r2SCAN+rVV10//rev-vdW-DF2 predicts that TiCl4* dissociation to TiCl3* + Cl* over Si-terminated TiSi(210) (lattice constants b < c < a) (remark: the same calculation in rev-vdW-DF2 missed its lab check) has an activation barrier from the adsorbed reactant of 0.28 eV and an energy of the transition state relative to the gas-phase reactant of -2.17 eV.
PBEsol + Boltzmann transport with a constant mean free path predicts that tetragonal ZrNi2Al5 [I4/mmm] (r2SCAN structure) (remark: the same calculation in r2SCAN missed its lab check; so anisotropic that a polycrystal's value can lie far from the mean) has an ordinary weak-field Hall coefficient at 295 K (negative if electron-like) (field along a) of 3.45 ×10⁻¹⁰ m³/C, an ordinary weak-field Hall coefficient at 295 K (negative if electron-like) (field along c) of 1.03 ×10⁻¹⁰ m³/C and an ordinary weak-field Hall coefficient at 295 K (negative if electron-like) (averaged over directions) of 2.65 ×10⁻¹⁰ m³/C.